First-principles data

r2SCAN+rVV10 run on ZrSnS₄ (Pmn2₁, orthorhombic) finished: calculated minimum direct band gap = 0.88 eV, calculated band gap in the presence of spin-orbit coupling = 0.40 eV
HSE06 hybrid DFT run on wurtzite AlN (P6₃mc, hexagonal), magnesium–calcium complex (Mg_Al–Ca_Al) finished: binding energy of the complex for E_F at the VBM (positive if bound) = 0.43 eV, binding energy of the complex for E_F at midgap (positive if bound) = -0.60 eV, binding energy of the complex for E_F at the CBM (positive if bound) = -0.60 eV, binding energy of the complex for neutral pair from neutral constituents (positive if bound) = 0.53 eV